Computed values

r2SCAN predicts that an O atom (bonded to 1 Ga and 2 Zn; to 1 Ga and 3 Zn without the defect; 3.41 Å from the defect) at interstitial H (charge +1; as a hydroxyl; nearest metals Zn at 2.4 Å, Zn at 2.4 Å, Zn at 2.6 Å, Ga at 2.8 Å and Zn at 2.8 Å) in amorphous In-Ga-Zn oxide (In:Ga:Zn = 1:3:6) (remark: such values missed their lab check; a learned potential made the glass; includes a lasting rearrangement of the glass; the sign means little, as η is near 1) has a quadrupole coupling C_Q of ¹⁷O of 4.76 MHz and a field-gradient asymmetry η of 0.99.